Computed values

According to HSE06, a neutral V_Ni center (site 1 of 2) in FePdNi6 (P-6m2, #187) (24-atom host supercell) (remark: doubtful: the cells may be in different spin or electronic states, so their differences needn't come from the stated change) has a density of states within about 0.4 eV of the Fermi energy of 0.270 states/eV per atom, a spin polarization near the Fermi level of -28.15 % and a total spin magnetic moment of the cell of 25.35 μB. According to r²SCAN+D3(BJ), RhZnSb (F-43m, #216) has a calculated bandgap energy of 0.0 eV.